DFT results

CdAlSbS (R3m, #160) was studied in DD-RSH-CAM with spin-orbit coupling, where its calculated excess of the least direct gap over the band gap by DD-RSH-CAM equals 0.00 eV.
Ca3GeO (Pnma) was studied in DD-RSH-CAM with spin-orbit coupling, where its calculated excess of the least direct gap over the band gap by DD-RSH-CAM equals 0.00 eV.
Mg2HgTe3 (Cc) was studied in DD-RSH-CAM with spin-orbit coupling, where its calculated excess of the least direct gap over the band gap by DD-RSH-CAM equals 0.00 eV.
ordered Ga0.5Al0.5N (Pna21, #33) was studied in DD-RSH-CAM with spin-orbit coupling, where its calculated excess of the least direct gap over the band gap by DD-RSH-CAM equals 0.00 eV.
ordered Sr0.5Ca0.5O2 (C2, #5) was studied in DD-RSH-CAM with spin-orbit coupling, where its calculated excess of the least direct gap over the band gap by DD-RSH-CAM equals 0.54 eV.
bixbyite indium(III) oxide was studied in DD-RSH-CAM with spin-orbit coupling, where its calculated excess of the least direct gap over the band gap by DD-RSH-CAM equals 0.00 eV.
GeI4 (germanium(IV) iodide) (P21/c, #14) was studied in DD-RSH-CAM with spin-orbit coupling, where its calculated excess of the least direct gap over the band gap by DD-RSH-CAM equals 0.11 eV.
Tl3Cu3Ta2S8 (C2) was studied in DD-RSH-CAM with spin-orbit coupling, where its calculated excess of the least direct gap over the band gap by DD-RSH-CAM equals 0.40 eV.
RhAsTe (P213, #198) was studied in DD-RSH-CAM with spin-orbit coupling, where its calculated excess of the least direct gap over the band gap by DD-RSH-CAM equals 0.39 eV.
Within DD-RSH-CAM with spin-orbit coupling, rhombohedral BaTiO3 (R3m) is found to have a calculated excess of the least direct gap over the band gap by DD-RSH-CAM of 0.27 eV.
AgZn2GaO4 (I-42m, #121) was studied in DD-RSH-CAM with spin-orbit coupling, where its calculated excess of the least direct gap over the band gap by DD-RSH-CAM equals 0.30 eV.
Within DD-RSH-CAM with spin-orbit coupling, CsMgI3 (P63/mmc) is found to have a calculated excess of the least direct gap over the band gap by DD-RSH-CAM of 0.03 eV.
LiCdBO3 (lithium cadmium borate) (P-1, #2) was studied in DD-RSH-CAM with spin-orbit coupling, where its calculated excess of the least direct gap over the band gap by DD-RSH-CAM equals 0.00 eV.
Within DD-RSH-CAM with spin-orbit coupling, rock-salt calcium telluride is found to have a calculated excess of the least direct gap over the band gap by DD-RSH-CAM of 1.38 eV.
SrSnO3 (R-3) was studied in DD-RSH-CAM with spin-orbit coupling, where its calculated excess of the least direct gap over the band gap by DD-RSH-CAM equals 0.31 eV.
Rb2AgVSe4 (Fddd, #70) was studied in DD-RSH-CAM with spin-orbit coupling, where its calculated excess of the least direct gap over the band gap by DD-RSH-CAM equals 0.33 eV.
ordered ZnGe0.5Si0.5N2 (P21, #4) was studied in DD-RSH-CAM with spin-orbit coupling, where its calculated excess of the least direct gap over the band gap by DD-RSH-CAM equals 0.00 eV.
BiInS3 (P21/m, #11) was studied in DD-RSH-CAM with spin-orbit coupling, where its calculated excess of the least direct gap over the band gap by DD-RSH-CAM equals 0.13 eV.
Al4CO4 (aluminum tetraoxycarbide) (Cmc21, #36) was studied in DD-RSH-CAM, where its calculated excess of the least direct gap over the band gap by DD-RSH-CAM equals 0.13 eV.
chalcopyrite silver gallium telluride was studied in DD-RSH-CAM with spin-orbit coupling, where its calculated excess of the least direct gap over the band gap by DD-RSH-CAM equals 0.00 eV.
Within DD-RSH-CAM with spin-orbit coupling, Bi3(TeO6)(BO3) (P63, #173) is found to have a calculated excess of the least direct gap over the band gap by DD-RSH-CAM of 0.09 eV.
Within DD-RSH-CAM with spin-orbit coupling, AgMg2GaTe4 (I-42m) is found to have a calculated excess of the least direct gap over the band gap by DD-RSH-CAM of 0.00 eV.
BaGa2As2 (P21/c, #14) was studied in DD-RSH-CAM with spin-orbit coupling, where its calculated excess of the least direct gap over the band gap by DD-RSH-CAM equals 0.08 eV.
ScGaO3 (P63cm, #185) was studied in DD-RSH-CAM with spin-orbit coupling, where its calculated excess of the least direct gap over the band gap by DD-RSH-CAM equals 0.14 eV.